Simulation summary

reaction SiH4* + Cl* → SiH3* + HCl* on Co/Si-terminated CoSi(100) precovered with 8.5 Cl per nm², surface cell area 1.17 nm² / harmonic transition-state theory on optB88-vdW//rev-vdW-DF2 (remark: the same calculation in rev-vdW-DF2 missed its lab check on clean surfaces' barriers; the surface itself rearranges; the layer rearranges into a higher form than its reference, and a lower one may exist; the barrier may be too high, as the path starts above the reactants' lowest state) / log10(k$_{f}$/s⁻¹) at 200 °C, per site at unit coverages -13.7 / log10(k$_{f}$/s⁻¹) at 300 °C, per site at unit coverages -9.5 / log10(k$_{f}$/s⁻¹) at 400 °C, per site at unit coverages -6.6
aqueous conversion of [Sb(C2O4)(OH)(H2O)] (distorted seesaw, singlet, ligand bound by 2 carboxyl O) to [Sb(C2O4)(OH)] (trigonal pyramidal, singlet, ligand bound by 2 carboxyl O), balanced by liquid water; ligand, in any protonation state: oxalate / PBE0-D3(BJ)/SMD//B3LYP-D4 with no outer waters (remark: not checked against measurements) / standard Gibbs free energy change at 25 °C 9.3 kJ mol⁻¹
otherwise clean Si(001)-2×1, with one Ga atom just under the site, reaction H* + H* → H2(g) (recombinative desorption) at the two atoms of one dimer (Si-H and Si-H), 2.36 nm² cell / rev-vdW-DF2//r2SCAN+rVV10 (remark: r2SCAN+rVV10 missed its lab check on barriers) / energy barrier 2.36 eV / reverse barrier from the adsorbed products 0.65 eV
Cu_4 cluster on the clean wurtzite ZnO(10$\bar{1}$0) surface, lowest-energy isomer identified, without surface reaction / r2SCAN+rVV10 (remark: this method missed its lab check; the flat form isn't level) / average adatom–adatom binding energy per atom of the cluster, isolated-adatom reference (positive = attractive) 0.80 eV / energy cost of splitting off one atom as an isolated adatom 1.07 eV / formation energy per atom relative to the bulk metal 1.23 eV / binding energy per atom relative to free atoms (positive = bound) 2.91 eV / dissociation energy into adsorbed 2-atom and 2-atom clusters 0.95 eV
HfO$_{2}$ in the amorphous state, reaction Hf-O + CH3OH → Hf-OCH3 + H-O of one molecule with one Hf-O bond, one 2.4 Å bond, chosen for its low-lying saddle point, between the attacked Hf (bonded to 6 O) and the leaving O (bonded to 4 Hf, at 88°, 122° and 132° to the bond) / PBE0-D3(BJ) on r2SCAN+rVV10 geometries (remark: not checked against measurements; a learned potential made the glass; other bonds change too; the search is unsure in glasses with a metal) / energy of the pre-reaction complex relative to the gas-phase molecule and the bare glass -0.16 eV
α-quartz SiO2 [P3221], interstitial H, net spin 0 μB at charge +1 and 1 μB at charge 0 / HSE06 (remark: one charge is never the lowest (negative U); one vibration describes it poorly; from an extrapolated curve; such values missed their lab check) / Huang–Rhys factor in charge state 0, starting from the geometry of charge state +1 110
HCOOH adsorbed on Si(110), with one H on each top Si atom, coverage 0.80 per nm², intact / RPBE-D3//r2SCAN+rVV10 (remark: not checked against measurements; at best metastable, as a reacted form is lower in r2SCAN+rVV10) / adsorption energy E$_{ads}$ (negative = exothermic) -0.19 eV
neutral P atom interacting with a neutral Sb atom in vacuum, lowest-energy state found, classical scattering from the repulsive branch, as a function of c.m. collision energy / scalar-relativistic Hartree-Fock (remark: not checked against measurements; the basis may hold a barely bound electron too tightly) / σ$_{MT}$(E = 3000 eV) 0.618 Å²